compound; symmetry; system; theory; remark; result
ferroelectric orthorhombic ZrO₂; -; Cu substitutional on Zr (CuZr); r2SCAN with HSE06 band edges; further charges may be stable; PL band width W(300 K) for electron capture by the -1 state 0.55 eV
Ca4Ta2O9; P21/c; Tm on Ca's site, site 2d at 0.5 0 0.5; r2SCAN with HSE06 band edges; further charges may be stable; luminescence band width at room temperature for capture of a hole by the defect with charge 0 0.62 eV
Cs₃AsS₄; Pnma; Cs monovacancy (VCs), on the 4c site with fractional coordinates (0.16, 0.25, 0.09); r2SCAN+rVV10 with HSE06 band edges; further charges may be stable; PL band width W(300 K) for electron capture by the 0 state 0.55 eV
SrTe₃O₈; P4₂/m; Cl substitutional on O (ClO), Wyckoff position 8k (0.19, 0.59, 0.19); r2SCAN with HSE06 band edges; -; luminescence band width at room temperature for capture of a hole by the defect with charge -1 0.64 eV
SrCuSF; P4/nmm; vanadium substitutional on Cu; r2SCAN with HSE06 band edges; further charges may be stable; luminescence band width at room temperature for capture of a hole by the defect with charge 0 0.37 eV
AgInW2O8; P2/c; Ag on In's site; r2SCAN with HSE06 band edges; further charges may be stable; PL band width W(300 K) for electron capture by the -1 state 0.49 eV
Na₂PbI₄; Cmmm; Li substitutional on Pb (LiPb); r2SCAN+rVV10 with HSE06 band edges; further charges may be stable; PL band width W(300 K) for electron capture by the 0 state 0.56 eV
3C-SiC; F-43m; W on Si's site; DFT-HSE06; -; PL band width W(300 K) for electron capture by the +2 state 0.45 eV
CdTe; -; Ni substitutional on Cd (NiCd); DFT-HSE06; -; luminescence band width at room temperature for capture of a hole by the defect with charge -1 0.22 eV
Ba2VN3; Cmce; N vacancy, site 8f at 0 0.1 0.37; r2SCAN with HSE06 band edges; further charges may be stable; PL band width W(300 K) for electron capture by the +2 state 0.38 eV
kiddcreekite (Cu₆SnWS₈); -; Mg substitutional on Cu (MgCu); r2SCAN with HSE06 band edges; further charges may be stable; luminescence band width at room temperature for capture of a hole by the defect with charge 0 0.21 eV
double perovskite Sr₂CaWO₆; P2₁/c; Nb substitutional on W (NbW); r2SCAN with HSE06 band edges; -; PL band width W(300 K) for electron capture by the 0 state 0.70 eV
MgHgSn2P4; I-4; Sn vacancy, site 2d at 0 0.5 0.75; r2SCAN+rVV10 with HSE06 band edges; -; PL band width W(300 K) for electron capture by the +1 state 0.23 eV
TaI2Cl3; P-1; I vacancy, site 2i at 0.5 0.61 0.35; r2SCAN+rVV10 with HSE06 band edges; further charges may be stable; luminescence band width at room temperature for capture of a hole by the defect with charge 0 0.27 eV
α-AlF3; R-3c; Ge on Al's site; r2SCAN with HSE06 band edges; further charges may be stable; luminescence band width at room temperature for capture of a hole by the defect with charge -1 0.96 eV
orthorhombic BaTiO₃; -; Ba self-interstitial (Baᵢ); DFT-HSE06; By its imaginary polar vibration the perfect crystal would distort at 0 K, and these numbers are for the undistorted form; luminescence band width at room temperature for capture of a hole by the defect with charge +1 0.71 eV